DFT results

Fe6SiSn2 in P-62m by SCAN => electronic DOS in a window of about ±0.4 eV centered on the Fermi energy 0.597 states/eV per atom, electron spin polarization in an energy window around EF -54.35 %, largest atomic spin magnetic moment 2.534 μB
Hf3Rh2NiGa3 intermetallic in P-62m, (10-10) surface, 6.1 Å film by r2SCAN => surface energy σ 2.22 J m⁻²
Co2Al3 intermetallic in I4/mmm, Mn_{Co}, 1 in 10 by PBEsol+DMFT => largest long-lived d-shell local moment in the paramagnetic state 1.706 μB, largest instantaneous d-electron local moment 2.414 μB
Ba2LaTaO6 (barium lanthanum tantalum oxide) in R-3 by HSE06 => computed max. energy gap near EF 5.146 eV, computed energy gap between occupied and unoccupied states 5.146 eV
Cu2Zn3 intermetallic in Fdd2, (100) surface, 8.7 Å film by optB88-vdW => surface energy σ 1.29 J m⁻²
InGa2AlSb4 (indium gallium aluminum antimonide) in P-42m, V_{Al}⁰, 32-atom cell, from the pure elements by r2SCAN => formation energy E_f 2.66 eV
WMoIrAg intermetallic in Pmma by r2SCAN => formation energy 0.18 eV per atom
Zr3PtPd2Zn3 in P-62m by PET-OMat-S (machine-learned potential) => lowest Γ-point phonon frequency excluding acoustic modes (imaginary reported as negative) 83.32 1/cm
Rh2Cu5 intermetallic in P-1, V_{Rh}⁰, 28-atom cell by HSE06 => electronic DOS in a window of about ±0.4 eV centered on the Fermi energy 0.492 states/eV per atom
TiFe4Zn intermetallic in F-43m, Fe_{Zn}⁰, 24-atom cell, from the pure elements by AM05 (remark: doubtful: it includes the strain energy of another functional's geometry) => formation energy E_f 0.33 eV
LiLaSn2 intermetallic in Cmcm by HSE06 => computed energy gap 0.00 eV
MgAlB4 (magnesium aluminum boride) in P6/mmm, (11-20) surface, 6.1 Å film by r2SCAN => electronic DOS in a window of about ±0.2 eV centered on the Fermi energy 0.278 states/eV per atom
VMoCu10 in C2/m by PBEsol (remark: doubtful: the cell and its end members may not have kept one structure) => energy relative to the composition-weighted average of VCu5 and MoCu5 in their Cmmm forms 13.58 meV per atom
Sn3P4 (tin phosphide) in R-3m, (11-20) surface, 10.2 Å film by HISS (remark: doubtful) => computed energy gap 0.24 eV
SrGa2Se2Te2 in Cccm, Sb_{Se}, 1 in 8 by r2SCAN => net μ_spin per cell 1 μB, largest atomic spin magnetic moment 0.319 μB
PtAg2 intermetallic in P2/m, (100) surface, 20.8 Å film by PET-MAD-S 1.6 (machine-learned potential) => surface energy σ 1.08 J m⁻²